Simulation summary

[PBE] hexagonal TiHfSc [P-6m2]: formation enthalpy = 0.08 eV per atom
[a study of an altermagnet's splitting in HSE06 (with r²SCAN+U's k-mesh correction)] monoclinic CoIBr [Cc] (remark: from a coarse k-mesh): HSE06 mean altermagnetic band splitting = 0.066 eV